DFT results

At the r2SCAN + T-matrix and Boltzmann transport level, the P_{Si} defect in 3C-SiC ([defect] = 1×10²⁰ cm⁻³, q = +1, ignoring scattering from mobile carriers) (remark: this method missed its lab check on dopants that give free carriers; the defect's scattering is probably a little low) shows a mode-averaged phonon-defect scattering rate at ν = 2 THz of 0.0037 ns⁻¹, a mode-averaged phonon-defect scattering rate at ν = 3 THz of 0.017 ns⁻¹, a mode-averaged phonon-defect scattering rate at ν = 4 THz of 0.055 ns⁻¹, a mode-averaged phonon-defect scattering rate at ν = 6 THz of 0.45 ns⁻¹, a mode-averaged phonon-defect scattering rate at ν = 8 THz of 2.7 ns⁻¹ and a mode-averaged phonon-defect scattering rate at ν = 12 THz of 5.6 ns⁻¹.
At the r2SCAN + T-matrix and Boltzmann transport level, Sn on As's site in zinc-blende GaAs (F-43m) (charge -1, no free-carrier scattering, 1e20 defects/cm³) (remark: this method missed its lab check on dopants that give free carriers; the defect's scattering is probably a little low) shows a mode-averaged phonon-defect scattering rate at ν = 0.5 THz of 0.012 ns⁻¹, a mode-averaged phonon-defect scattering rate at ν = 1 THz of 0.27 ns⁻¹, a mode-averaged phonon-defect scattering rate at ν = 1.5 THz of 3.5 ns⁻¹, a mode-averaged phonon-defect scattering rate at ν = 2 THz of 62 ns⁻¹, a mode-averaged phonon-defect scattering rate at ν = 3 THz of 35 ns⁻¹ and a mode-averaged phonon-defect scattering rate at ν = 4 THz of 2.4 ns⁻¹.